BeO (10-10) (P6_3mc)/SrSe (100) (Fm-3m) stack
functional: r2SCAN+rVV10 with HSE06 band edges
valence offset (film less substrate): -2.67 eV
conduction offset (film less substrate): 3.98 eV

K (110) (Im-3m)/TiAl3 (112) (I4/mmm)
functional: r2SCAN+rVV10
work of separation: 0.796 J/m²
shortest distance across: 3.21 Å
contact potential: -1.85 eV

Fm-3m K2SiF6(110) on Cmc21 HfGeTe4(010)
functional: r2SCAN+rVV10 with HSE06 band edges
valence offset (film less substrate): -5.77 eV
conduction offset (film less substrate): 3.78 eV

CaPt on amorphous Al2O3
functional: r2SCAN
remark: a learned potential made the glass
work function of the parted electrode: 2.56 eV
unrelaxed work of separation: 1.94 J/m²

Bi2Se3 (0001) (R-3m)/InN (0001)A (P6_3mc) stack
functional: r2SCAN+rVV10 with HSE06 band edges
valence offset (film less substrate): 0.938 eV
conduction offset (film less substrate): 0.475 eV

Pnma CaTiO3(100) on F-43m ZnTe(110)
functional: r2SCAN+rVV10
work of separation: 0.324 J/m²
shortest distance across: 2.00 Å
interface dipole: -0.651 eV

HfMo2 (110) (Fd-3m) deposited on MgO (100) (Fm-3m)
functional: r2SCAN+rVV10 with HSE06 band edges
remark: this method failed a lab check: a barrier's change between two metals on one substrate
electron barrier: 2.03 eV
hole barrier: 4.66 eV

Hf3TaO (Pm-3m)
functional: r2SCAN
magnetic moment: 0.0 μB per atom

Er2Ta3Ir15 (P4/mmm), species: O2
functional: r2SCAN
energy given off on taking up O2: 9.55 eV per molecule
mass that the first step takes up as O2: 1.3 %

Nb9AuIn (I4mm)
functional: r2SCAN
density: 9.45 g/cm³
energy above competing phases: 72 meV/atom
cohesive energy: 5.81 eV/atom
states at Fermi level: 1.06 per eV per atom

KTaO3–Ca0.5Pb0.5SnO3 heterointerface, (001) orientation, at the in-plane lattice constant of KTaO3
functional: a dielectric-dependent hybrid + SOC
remark: this method failed a lab check: barrier for electrons
electron barrier from the first layer into the second: 0.386 eV

TlInTeO6 (P321)
functional: HSE06
calculated band gap: 1.9 eV